Computed values

FeAgRb2F6 (Fm-3m); PBE; mass per unit volume: 4.33 g/cm^3; energy above the lowest-energy combination of other phases: -10 meV atom⁻¹; cohesive energy of the solid: 3.84 eV atom⁻¹
magnesium superoxide (Pna21); r2SCAN+rVV10; mass per unit volume: 2.33 g/cm^3; cohesive energy of the solid: 3.57 eV atom⁻¹
Cs3InH6 (Fm-3m); r2SCAN; mass per unit volume: 3.95 g/cm^3; cohesive energy of the solid: 2.02 eV atom⁻¹
Ga2Au2Na (C2/m); r2SCAN; mass per unit volume: 9.25 g/cm^3; energy above the lowest-energy combination of other phases: 0 meV atom⁻¹; cohesive energy of the solid: 3.05 eV atom⁻¹; total DOS at the Fermi energy: 0.24 per eV per atom
ordered Ba0.5Sr0.5Fe2O4 (Cmc21); r2SCAN; mass per unit volume: 4.67 g/cm^3; energy above the lowest-energy combination of other phases: 13 meV atom⁻¹; cohesive energy of the solid: 5.40 eV atom⁻¹
Pb4Pd3K2 (R-3m); r2SCAN; mass per unit volume: 8.37 g/cm^3; total DOS at the Fermi energy: 0.56 per eV per atom
LiAg3O2 (Ibam); r2SCAN+rVV10; mass per unit volume: 7.32 g/cm^3; energy above the lowest-energy combination of other phases: -16 meV atom⁻¹; cohesive energy of the solid: 3.48 eV atom⁻¹; vs measured: density = 7.04 g/cm³
SnTlLi3Se4 (P-43m); r2SCAN; mass per unit volume: 4.10 g/cm^3; energy above the lowest-energy combination of other phases: 64 meV atom⁻¹; cohesive energy of the solid: 3.14 eV atom⁻¹
antiperovskite Mn4N (Pm-3m); PBE; mass per unit volume: 7.32 g/cm^3; energy above the lowest-energy combination of other phases: 11 meV atom⁻¹; cohesive energy of the solid: 4.34 eV atom⁻¹; total DOS at the Fermi energy: 0.58 per eV per atom; vs measured: density = 6.789 g/cm³ (X-ray density)
Co3La4O10 (I4/mmm); r2SCAN+U; mass per unit volume: 7.13 g/cm^3; energy above the lowest-energy combination of other phases: 23 meV atom⁻¹; total DOS at the Fermi energy: 0.06 per eV per atom
indium monobromide (Cmcm); r2SCAN+rVV10; mass per unit volume: 5.20 g/cm^3; energy above the lowest-energy combination of other phases: -19 meV atom⁻¹; cohesive energy of the solid: 2.81 eV atom⁻¹; vs measured: density = 4.96 g/cm³ (orthorhombic, 298 K)
PtMgCa (Pnma); r2SCAN; mass per unit volume: 6.64 g/cm^3; energy above the lowest-energy combination of other phases: -67 meV atom⁻¹; cohesive energy of the solid: 4.03 eV atom⁻¹; total DOS at the Fermi energy: 0.34 per eV per atom
WON (P21/c); r2SCAN; mass per unit volume: 11.73 g/cm^3; energy above the lowest-energy combination of other phases: 126 meV atom⁻¹; cohesive energy of the solid: 6.42 eV atom⁻¹; total DOS at the Fermi energy: 0.37 per eV per atom
TlCsF4 (P21/c); r2SCAN+rVV10; mass per unit volume: 6.04 g/cm^3; energy above the lowest-energy combination of other phases: 12 meV atom⁻¹; cohesive energy of the solid: 3.55 eV atom⁻¹; vs measured: TlCsF4 (Pca21): density = 5.86 g/cm³ (X-ray)
TiCrMn (P4122); PBE; mass per unit volume: 6.58 g/cm^3; energy above the lowest-energy combination of other phases: -6 meV atom⁻¹; cohesive energy of the solid: 4.63 eV atom⁻¹; total DOS at the Fermi energy: 1.00 per eV per atom
Ta3O7F (Cmm2); r2SCAN; mass per unit volume: 8.39 g/cm^3; cohesive energy of the solid: 7.21 eV atom⁻¹